Simulation summary

CaCdF4 (P4/mmm) | AFQMC on cohesion (with the RPA's size correction) | AFQMC cohesive energy 4.39 eV/atom | correlation fraction of the cohesive energy (E$_{coh}$^corr/E$_{coh}$) 26 %
Mg2TeO5 (C2/c) | AFQMC on cohesion (with the RPA's size correction) | AFQMC cohesive energy 4.55 eV/atom | correlation fraction of the cohesive energy (E$_{coh}$^corr/E$_{coh}$) 44 %
InI (Pm$\bar{3}$m, cubic) | AFQMC on cohesion (with the RPA's size correction) | AFQMC cohesive energy 2.55 eV/atom | correlation fraction of the cohesive energy (E$_{coh}$^corr/E$_{coh}$) 53 %; vs experimental value: InI (Cmcm): cohesive energy = 2.35 eV per atom
CsAgH$_{2}$ (Fd$\bar{3}$m, cubic) | AFQMC on cohesion (with the RPA's size correction) | AFQMC cohesive energy 2.17 eV/atom | correlation fraction of the cohesive energy (E$_{coh}$^corr/E$_{coh}$) 46 %
LiCuP$_{2}$N$_{4}$ (I$\bar{4}$, tetragonal) | AFQMC on cohesion (with the RPA's size correction) | AFQMC cohesive energy 4.57 eV/atom | correlation fraction of the cohesive energy (E$_{coh}$^corr/E$_{coh}$) 50 %
RbCaH3 (Pm-3m) | AFQMC on cohesion (with the RPA's size correction) | AFQMC cohesive energy 2.43 eV/atom | correlation fraction of the cohesive energy (E$_{coh}$^corr/E$_{coh}$) 25 %
SrGeO$_{4}$H$_{2}$ (I$\bar{4}$2d, tetragonal) | AFQMC on cohesion (with the RPA's size correction) | AFQMC cohesive energy 4.68 eV/atom | correlation fraction of the cohesive energy (E$_{coh}$^corr/E$_{coh}$) 37 %
TlAgF$_{6}$ (P$\bar{1}$, triclinic) | AFQMC on cohesion (with the RPA's size correction) | AFQMC cohesive energy 2.67 eV/atom | correlation fraction of the cohesive energy (E$_{coh}$^corr/E$_{coh}$) 55 %
chalcopyrite BeSiN$_{2}$ | AFQMC on cohesion (with the RPA's size correction) | AFQMC cohesive energy 5.90 eV/atom | correlation fraction of the cohesive energy (E$_{coh}$^corr/E$_{coh}$) 33 %
Be2SiON2 (I-4m2) | AFQMC on cohesion (with the RPA's size correction) | AFQMC cohesive energy 5.96 eV/atom | correlation fraction of the cohesive energy (E$_{coh}$^corr/E$_{coh}$) 30 %